## Mg2In3 (R-3m), (10-11) surface, 11.5 Å film
HSE06 results
remark: doubtful: it includes the strain energy of another functional's geometry
γ$_{surf}$: 0.59 J m⁻²

## dimolybdenum carbide (P$\bar{3}$1m), Au incorporated on the Mo sublattice (Au$_\text{Mo}$), 1 out of 18
PBEsol results
density of states within about 0.4 eV of the Fermi energy: 0.604 states/eV per atom

## HfSnO$_{4}$ (I4$_{1}$/amd)
rSCAN results
remark: doubtful: it includes the strain energy of another functional's geometry
formation energy per atom: -2.64 eV per atom

## chalcopyrite magnesium germanium arsenide
DD-RSH-CAM results
theoretical largest gap near E$_{F}$: 1.573 eV
theoretical ε(lowest unoccupied) − ε(highest occupied): 1.573 eV

## CaAgAl$_{6}$ (P4/mmm), Ge incorporated on the Al sublattice (Ge$_\text{Al}$) (4-fold site), 1 out of 24
PBEsol results
energy of substitution: 0.28 eV

## W$_{3}$Se$_{2}$ (I4/mmm)
HSE06 results
density of states within about 0.4 eV of the Fermi energy: 0.539 states/eV per atom

## Y$_{2}$CF$_{2}$ (P$\bar{3}$m1), (11$\bar{2}$0) slab, 9.1 Å slab
HSE06 results
ionization potential: 3.22 eV

## VNi$_{6}$Si (P4/mmm), neutral vanadium on the Ni site (next to 8 Ni, 2 Si and 2 V), 32-atom cell, μ$_{i}$ = μ$_{i}$(pure element)
r2SCAN+rVV10 results
remark: doubtful: it includes the strain energy of another functional's geometry
formation enthalpy: 0.37 eV